compound  symmetry  system  functional  remark  result
Ta3TiMn8In4  Pm-3m  -  PBEsol+DMFT  -  maximum dynamically screened moment of a d shell in the paramagnetic state 1.416 μ_B; maximum instantaneous local moment of a d shell 2.384 μ_B; quasiparticle mass enhancement 2.772
PtNO2F6  Cmmm  +0.8% uniaxial strain along [010]  rev-vdW-DF2  -  total magnetic moment per atom 0.10 μB per atom
Ta3W3Mo2  Cmm2  -  HSE06  -  volume per atom 16.4 A^3/atom
CsRbMgCrH6  P3m1  AFM, alternating (10-10) planes  r²SCAN+rVV10  -  total magnetic moment per atom 0.00 μB per atom
H4PbPCl3  R3  -  PBEsol  -  minimum optical phonon frequency ω_min at the Γ point (imaginary modes negative) -102.1 cm^-1
Ti5Mo4Al  P4/mmm  -  PBEsol  without LO-TO splitting  highest phonon wavenumber at q = 0 (without LO–TO splitting) 318 cm^-1
SiI3 (hexaiododisilane)  R-3  -  HSE06+D3  -  calculated band gap 3.98 eV
Ti4Co3IrSb4  P-43m  -  mBJ  -  median optical transition energy 2.929 eV